Within mBJ, MgS (P3m1, trigonal) is found to have a CBM effective mass of 0.34 m₀.
KCdCO3F (P-6m2, hexagonal) (at 3 GPa) was studied in GLLB-SC, where its CBM effective mass equals 0.49 m₀.
A two-dimensional crystal of ordered W0.5Mo0.5S1.5Te0.5 (biaxially strained in plane by +3.2%) was studied in GLLB-SC, where its CBM effective mass equals 0.35 m₀.
Within GGA-PBEsol, NaHgS (C2/m, monoclinic) is found to have a CBM effective mass of 0.42 m₀.
Within HSE06 hybrid DFT, ferroelectric orthorhombic HfO2 (-1.5% [001] uniaxial strain) is found to have a CBM effective mass of 1.67 m₀.
SrZrSbPO8 (Cm) (on the lattice of SrZrSbAsO8) was studied in WC, where its CBM effective mass equals 0.87 m₀.
C2H6Hg2O6S2 (C2/c, monoclinic) (at 6 GPa) was studied in rVV10, where its CBM effective mass equals 0.69 m₀.
Within OFR2, C7H7ClO4 (P-1, triclinic) (remark: doubtful) is found to have a CBM effective mass of 7.01 m₀.
Ga4Al3P2As5 (Imm2, orthorhombic) was studied in DFT-LDA, where its CBM effective mass equals 0.10 m₀.
MgCdZn4Se6 (P3m1, trigonal) (-0.75% [1-100] uniaxial strain) was studied in MS-PBEl, where its CBM effective mass equals 0.12 m₀.
CaInAlSe4 (I-4, tetragonal) (+2% (100) biaxial strain, out-of-plane dimension fixed) was studied in OFR2, where its CBM effective mass equals 0.31 m₀.
Within TASK, SiTe2 (I4/mcm, tetragonal) is found to have a CBM effective mass of 0.46 m₀.
SnO2 (Fd-3m, cubic) was studied in GGA-PBEsol, where its CBM effective mass equals 0.32 m₀. As measured, SnO2 (P42/mnm) has an electron mass of 0.3 m_e (density-of-states).
Cs2SnBr4I2 (I4/mmm) was studied in HSE06 hybrid DFT, where its CBM effective mass equals 0.40 m₀.
Mg2SnZn2Te5 (I-4m2) was studied in r2SCAN meta-GGA, where its CBM effective mass equals 0.41 m₀.
Sr2AlNbO6 (Fm-3m, cubic) was studied in HSE06 hybrid DFT, where its CBM effective mass equals 0.87 m₀.
Within r2SCAN meta-GGA, LiLa2TaO6 (P21/c) (at 12 GPa) is found to have a CBM effective mass of 1.74 m₀.
B7NP6 (R3m, rhombohedral) was studied in GGA-PBEsol (remark: doubtful), where its CBM effective mass equals 0.36 m₀.
Within AK13, Zn3STe2 (Imm2, orthorhombic) is found to have a CBM effective mass of 0.23 m₀.
Within WC, ScInO3 (P63/mmc, hexagonal) is found to have a CBM effective mass of 0.29 m₀.
SiSe2 (I4/mcm, tetragonal) was studied in HSE06+D3, where its CBM effective mass equals 0.75 m₀.
Within HSE06 hybrid DFT, KAuCdS2 (P2/c, monoclinic) is found to have a CBM effective mass of 0.41 m₀.
Within r²SCAN+rVV10, C4H10Br2CuN10 (P-1) (at 2 GPa) (remark: doubtful) is found to have a CBM effective mass of 5.14 m₀.
ordered Cd0.8Hg0.2S0.4Te0.6 (Cm, monoclinic) was studied in r2SCAN meta-GGA, where its CBM effective mass equals 0.08 m₀.
Within GGA-PBEsol, B5AlN4P2 (R3) (+1% biaxial strain in the (0001) plane) is found to have a CBM effective mass of 0.48 m₀.
InAlTeS2 (Cm, monoclinic) was studied in DFT-LDA (remark: doubtful: the gap is so narrow that the bands may be inverted), where its CBM effective mass equals 0.14 m₀.
Within TASK, ordered Sr0.5Ca0.5O2 (C2/m, monoclinic) (remark: doubtful) is found to have a CBM effective mass of 0.81 m₀.
β-CuCNS (R3m) (-1.6% uniaxial strain along [11-20]) was studied in WC, where its CBM effective mass equals 0.51 m₀.
Within HLE16, Ti3Si4C7 (R3m, rhombohedral) is found to have a CBM effective mass of 0.98 m₀.
Within GGA-PBEsol, CdF2 (Pnma, orthorhombic) is found to have a CBM effective mass of 0.33 m₀. When CdF2 (Fm-3m) is measured, the electron mass is 0.4 m_e.
Cu2SiSe2S (Cmc21, orthorhombic) was studied in GGA-PBEsol, where its CBM effective mass equals 0.13 m₀.
HfSn5N8 (R-3m) was studied in AK13, where its CBM effective mass equals 0.16 m₀.